DFT results

crystal  symmetry  case  method  remark  result  measured
TiTaSi2  P-6m2  -  DFT-r2SCAN  -  density of states within about 0.2 eV of the Fermi level 0.374 states/eV per atom; mean Fermi velocity 7.346 10⁵ m/s  -
L10 NiCu  -  -0.8% biaxial strain in the (001) plane  DFT (LDA)  doubtful  density of states within about 0.2 eV of the Fermi level 1.055 states/eV per atom  -
CuGaF₂Cl₂  P4mm, #99  -  PBE+D3(BJ)  -  density of states within about 0.2 eV of the Fermi level 0.217 states/eV per atom  -
CoFe  P6̄m2, #187  -  DFT-PBE  -  density of states within about 0.2 eV of the Fermi level 1.498 states/eV per atom; mean Fermi velocity 2.254 10⁵ m/s; spin polarisation near the Fermi level -68.97 %; largest spin moment on one atom 2.450 μB  CoFe (CuZn type, Pm-3m): ordered moment 3 μB (for Fe, ordered state)
HfNbCN  P3m1, #156  -  WC  -  density of states within about 0.2 eV of the Fermi level 0.178 states/eV per atom; mean Fermi velocity 4.654 10⁵ m/s  -
NiCu₂Al  R3̄m, #166  +0.75% uniaxial strain along [0001]  vdW-DF-cx  -  density of states within about 0.2 eV of the Fermi level 0.607 states/eV per atom; mean Fermi velocity 4.411 10⁵ m/s; energy relative to the unstrained cell 0.484 meV/atom; uniaxial stress, positive in tension 1.691 GPa  -
nickel monosilicide (NiSi)  P2₁3, #198  on the lattice of RuSi  DFT-PBEsol  -  density of states within about 0.2 eV of the Fermi level 0.394 states/eV per atom  -
SnPbGe₂  Pmm2, #25  -  DFT-r2SCAN  -  density of states within about 0.2 eV of the Fermi level 0.145 states/eV per atom  -
PtNiSi₂  Pmn2₁, #31  +1.6% biaxial strain in the (100) plane, other dimensions held  revPBE  -  density of states within about 0.2 eV of the Fermi level 0.322 states/eV per atom  -
Pb2SnRuO6  P4/mmm  at 12 GPa  DFT-r2SCAN  -  density of states within about 0.2 eV of the Fermi level 0.207 states/eV per atom; spin polarisation near the Fermi level -90.20 %; largest spin moment on one atom 1.399 μB  -
delta2-molybdenum mononitride  -  +2.4% uniaxial strain along [0001], other dimensions held  DFT-PBEsol  -  density of states within about 0.2 eV of the Fermi level 0.490 states/eV per atom; mean Fermi velocity 6.783 10⁵ m/s; energy relative to the unstrained cell 13.20 meV/atom; uniaxial stress, positive in tension 17.95 GPa  -
TiW  P21/m  +0.5% biaxial strain in the (001) plane  DFT (LDA)  -  density of states within about 0.2 eV of the Fermi level 1.173 states/eV per atom; mean Fermi velocity 3.406 10⁵ m/s; energy relative to the unstrained cell 0.583 meV/atom; mean in-plane stress, positive in tension 1.372 GPa  -
HfZrNbN₃  Imm2, #44  -2% uniaxial strain along [100]  DFT-PBE  -  density of states within about 0.2 eV of the Fermi level 0.319 states/eV per atom; energy relative to the unstrained cell 5.234 meV/atom; uniaxial stress, positive in tension -7.423 GPa  -
CrMoN₂  P3m1, #156  -1.5% biaxial strain in the (0001) plane, other dimensions held  DFT-PBEsol  -  density of states within about 0.2 eV of the Fermi level 0.514 states/eV per atom; energy relative to the unstrained cell 11.42 meV/atom; mean in-plane stress, positive in tension -13.88 GPa  -
TaZrN  P4/nmm  -  DFT-PBE  -  density of states within about 0.2 eV of the Fermi level 0.674 states/eV per atom  -
VZrSe₄  -  atomically thin sheet, +1.2% biaxial strain in its plane  DFT-PBE  -  density of states within about 0.2 eV of the Fermi level 0.533 states/eV per atom; spin polarisation near the Fermi level 84.28 %; largest spin moment on one atom 1.230 μB; energy relative to the unstrained cell 2.267 meV/atom; mean in-plane stress, positive in tension 0.829 N/m  -
YPt₂AlP  P4/nmm, #129  -  DFT-r2SCAN  -  density of states within about 0.2 eV of the Fermi level 0.567 states/eV per atom  -
MoVS4  P-6m2  -  DFT-PBEsol  -  density of states within about 0.2 eV of the Fermi level 0.377 states/eV per atom; spin polarisation near the Fermi level -27.60 %; largest spin moment on one atom 0.661 μB  -
auricupride (AuCu₃)  -  +3% uniaxial strain along [001]  DFT (LDA)  -  density of states within about 0.2 eV of the Fermi level 0.284 states/eV per atom; mean Fermi velocity 8.299 10⁵ m/s; energy relative to the unstrained cell 2.965 meV/atom  -
Rb2CdHfSe4  P-6m2  -0.75% biaxial strain in the (0001) plane  optB88-vdW  doubtful  density of states within about 0.2 eV of the Fermi level 0.572 states/eV per atom  -
Ge₂InGaSe₅  P3m1, #156  -  rev-vdW-DF2  doubtful  density of states within about 0.2 eV of the Fermi level 0.097 states/eV per atom  -
Pb₄C₃Ge  Amm2, #38  -  PBE+D3(BJ)  -  density of states within about 0.2 eV of the Fermi level 0.161 states/eV per atom  -
CsCl-type indium monoselenide  -  -  DFT-PBE  doubtful  density of states within about 0.2 eV of the Fermi level 0.428 states/eV per atom  -
ScAg₂  I4/mmm, #139  -  DFT-PBE  -  density of states within about 0.2 eV of the Fermi level 0.394 states/eV per atom; mean Fermi velocity 5.180 10⁵ m/s  -